Simulation summary

211 MAX phase Zr2AlC by r2SCAN meta-GGA -> formation energy from the elements -0.74 eV/atom
Zr5Ge4 [Cmce] by r2SCAN meta-GGA -> volume 19.7 A^3/atom
Zr3Hg2CN [R3m] by r2SCAN meta-GGA -> shear elastic modulus 64 GPa, Young modulus 166 GPa
(10-17)-oriented CoNi2 surface [R-3m, No. 166] by r2SCAN meta-GGA -> E_surf 2.47 J/m^2
Ta6Ru6AsTe23 [Cm, No. 8] by r2SCAN meta-GGA -> formation energy from the elements -0.40 eV/atom
Zr3Tl2B4 [P-3m1, No. 164] by r2SCAN meta-GGA -> theoretical density 8.97 g/cc, E_hull (compound itself excluded from the hull) 86 meV atom⁻¹, E_coh 5.78 eV/atom, density of states at the Fermi energy 0.42 per eV per atom
Y7SnN7 [P4/mmm] by r2SCAN meta-GGA -> volume 15.6 A^3/atom
germanium nitride [I-43d, No. 220] by HSE06 hybrid DFT -> calculated min. direct gap 3.46 eV
Cd2AlTaO6 [P2_1/c, No. 14] by an optimally tuned hybrid (PBE-based) -> optimally tuned αSR 24.7 %, Wannier function spread (tuning orbital) 1.07 Å²
Hf5Te3 [P63/mcm], (11-21) surface by r2SCAN meta-GGA -> E_surf 0.25 J/m^2
LiZnGaAs2 [P-4m2] by r2SCAN+rVV10 -> shear elastic modulus 47 GPa, Young modulus 115 GPa
TiIrGa5 [P4/mmm], (100) surface by r2SCAN meta-GGA -> WF 4.56 eV
Ti10NbV17S48 [C2/m, No. 12] by r2SCAN meta-GGA (remark: the magnetic order is undecided) -> largest atomic magnetic moment 1.83 μB, μ_0M_s 0.28 T, magnitude of the spin polarization at the Fermi level 100 %, lowest energy among non-FM spin configurations, referenced to FM 1.7 meV per magnetic atom
Ti3N [P6_3/mmc, No. 194] by r2SCAN meta-GGA -> net magnetization 0.00 μ_B/atom
LiAlCr2V2O8 [Imm2, No. 44] by r2SCAN+U -> shear elastic modulus 81 GPa, Young modulus 210 GPa
Al4HfS8 [P2/m, No. 10] by r2SCAN meta-GGA -> high-frequency dielectric constant ε∞ (r2SCAN) 5.20
Sn3Ge(PO4)4 [P21] by HSE06 hybrid DFT -> calculated bandgap energy 4.84 eV
CaMg2AsP [P2_1/m, No. 11], carriers: holes by HSE06 hybrid DFT -> smallest eigenvalue of the HSE06 hole effective mass tensor 0.27 m_e, largest principal hole effective mass (HSE06) 1.06 m_e, assured hole density-of-states effective mass (HSE06) 0.54 m_e, hole Fermi surface complexity factor (HSE06) 1.1, assured hole Fermi surface complexity factor (HSE06) 1.1, min[E_VB1(k) − E_VB2(k)] for the top two valence bands near the VBM (HSE06) 0.05 eV
NaLiO [Pnma, No. 62] by r2SCAN meta-GGA -> formation energy from the elements -1.63 eV/atom
(010)-oriented Ga2AlSe2S2 surface [Pnnm, No. 58] by r2SCAN+rVV10 -> semilocal EA 4.56 eV, semilocal ionization energy 6.43 eV
Hf3CrC3 [Cm] by r2SCAN meta-GGA -> theoretical density 11.06 g/cc, E_hull (compound itself excluded from the hull) 222 meV atom⁻¹, E_coh 7.20 eV/atom, density of states at the Fermi energy 0.17 per eV per atom
Ca7PtGa16Se16S16 [P2, No. 3] by r2SCANh -> net magnetization 0.00 μ_B/atom
CdBe4Te5 [Cmc21], (110) surface by r2SCAN+rVV10 -> E_surf 0.48 J/m^2
CaZnMoO5 [C2/m, No. 12] by r2SCAN meta-GGA -> theoretical density 3.47 g/cc, E_coh 5.26 eV/atom